When a neutral missing silver atom (v_Ag) in AgRh2Hf (P4/mmm, tetragonal) (pure-element reservoirs, 32-atom supercell) is calculated with r²SCAN+SOC, the energy of formation is 1.83 eV.
When a neutral missing yttrium atom (v_Y) in UY6O12 (R-3, rhombohedral) (pure-element reservoirs, 38-atom supercell) is calculated with GGA-PBEsol, the energy of formation is 13.78 eV.
We ran N12 on a neutral missing hafnium atom (v_Hf) in Zr2HfN (Cmc2_1, orthorhombic) (pure-element reservoirs, 32-atom supercell) (remark: doubtful: it includes the strain energy of another functional's geometry) and found that its energy of formation is 4.22 eV.
When a neutral gallium antisite on the antimony site (Ga_Sb) in ordered Ga0.75Al0.25P0.5Sb0.5 (C2, monoclinic) (pure-element reservoirs, 32-atom supercell) is calculated with r²SCAN, the energy of formation is 1.79 eV.
When a neutral missing sodium atom (v_Na) in sodium manganese trichloride (R-3, rhombohedral) (pure-element reservoirs, 30-atom supercell) is calculated with MACE-MPA-0 (machine-learned potential), the energy of formation is 2.74 eV.
We ran r²SCAN+rVV10 on a neutral Zr interstitial in ZrPd5As (P4/mmm) (28-atom cell, from the pure elements) and found that its energy of formation is 1.68 eV.
When a neutral missing indium atom (v_In) in In4Ag3Ba (P4/mmm, tetragonal) (pure-element reservoirs, 32-atom supercell) is calculated with GGA-PBEsol, the energy of formation is 1.23 eV.
We ran r²SCAN+SOC on a neutral titanium antisite on the tantalum site (Ti_Ta) in TaTiSr2O6 (Fm-3m, cubic) (pure-element reservoirs, 40-atom supercell) and found that its energy of formation is -1.42 eV.
When a neutral sulfur self-interstitial (S_i) in Zn3Be2SSe4 (Cm, monoclinic) (pure-element reservoirs, 30-atom supercell) is calculated with SevenNet-l3i5 (machine-learned potential), the energy of formation is 1.16 eV.
When a neutral missing gallium atom (v_Ga) (next to 4 N) in Ga2InN2As (P3m1, trigonal) (pure-element reservoirs, 48-atom supercell) is calculated with MACE-MPA-0+D3(BJ) (machine-learned potential), the energy of formation is 3.86 eV.
We ran MACE-MPA-0+D3(BJ) (machine-learned potential) on a neutral gallium antisite on the arsenic site (Ga_As) (site 2 of 2) in ordered GaAs0.375Sb0.625 (Amm2, orthorhombic) (pure-element reservoirs, 32-atom supercell) and found that its energy of formation is 1.11 eV.
When a neutral Ge vacancy (site 1 of 2) in Sn5C3Ge2 (P3m1) (30-atom cell, from the pure elements) is calculated with MACE-MPA-0 (machine-learned potential), the energy of formation is -0.40 eV.